Simulation summary

formula, symmetry, system, expt., method, result
cubic IrIn intermetallic, Pm-3m, +3% biaxial strain in the (001) plane, -, DFT (PBE), frequency of the lowest Γ-point optical mode (negative values denote imaginary frequencies) 136.8 cm^-1
tetragonal Rb2Cd2Cl3I3, P-4m2, -, -, PET-OMat-S (machine-learned potential), frequency of the lowest Γ-point optical mode (negative values denote imaginary frequencies) -60.51 cm^-1
ScCu2, I4/mmm, -, -, DFT (r2SCAN), frequency of the lowest Γ-point optical mode (negative values denote imaginary frequencies) 160.7 cm^-1
orthorhombic tantalum pentoxide (Ta2O5), Cmmm, "+2% biaxial strain in the (100) plane, other dimensions held", "unstrained Ta2O5 (phase not stated): electronic permittivity = 4.84 (refractive index squared), refractive index = 2.24 (single crystal, at 514.5 nm)", DFT (PBEsol), frequency of the lowest Γ-point optical mode (negative values denote imaginary frequencies) -174.4 cm^-1; average high-frequency dielectric constant 5.619; long-wavelength refractive index n_∞ averaged over polarisation directions 2.370
monoclinic MgSc2GeO6, P2_1/c, -, -, MACE-MPA-0 (machine-learned potential), frequency of the lowest Γ-point optical mode (negative values denote imaginary frequencies) 109.0 cm^-1
orthorhombic NbTi3O8 (niobium titanium oxide), Cmmm, -, -, MACE-MPA-0 (machine-learned potential), frequency of the lowest Γ-point optical mode (negative values denote imaginary frequencies) -41.22 cm^-1
Zr3GeSi2N8, Pm, -, -, PET-OMAD-S (machine-learned potential), frequency of the lowest Γ-point optical mode (negative values denote imaginary frequencies) 54.74 cm^-1
wurtzite boron nitride, -, "+1.5% uniaxial strain along [0001], other dimensions held", "unstrained BN (cubic, F-43m): electronic permittivity = 4.5 (300 K)", DFT (PBEsol), frequency of the lowest Γ-point optical mode (negative values denote imaginary frequencies) 466.5 cm^-1; average high-frequency dielectric constant 4.660